Simulation summary

- ordered MgGe0.5Si0.5N2 (space group Pmn2_1): r2SCAN meta-GGA a-axis lattice thermal conductivity at 300 K (r2SCAN, phonon BTE) 75.03 W/mK, b-axis κ_l at T = 300 K obtained by solving the BTE with the r²SCAN functional 44.95 W/mK, r2SCAN BTE lattice thermal conductivity along c at 300 K 70.45 W/mK, phonon mean free path at 50% cumulative lattice thermal conductivity at 300 K (BTE, r2SCAN) 249.8 nm, κ_L (avg., isotopically pure, 300 K, r2SCAN-BTE) 68.80 W/mK, four-phonon scattering rate of heat-carrying phonons normalized to their total rate at 300 K (Boltzmann equation, r2SCAN functional) 1.7 %
- Na2ZnSiO4 (space group Pc): r2SCAN meta-GGA a-axis lattice thermal conductivity at 300 K (r2SCAN, phonon BTE) 5.19 W/mK, b-axis κ_l at T = 300 K obtained by solving the BTE with the r²SCAN functional 4.21 W/mK, r2SCAN BTE lattice thermal conductivity along c at 300 K 5.86 W/mK, phonon mean free path at 50% cumulative lattice thermal conductivity at 300 K (BTE, r2SCAN) 56.7 nm, κ_L (avg., isotopically pure, 300 K, r2SCAN-BTE) 5.39 W/mK, four-phonon scattering rate of heat-carrying phonons normalized to their total rate at 300 K (Boltzmann equation, r2SCAN functional) 9.6 %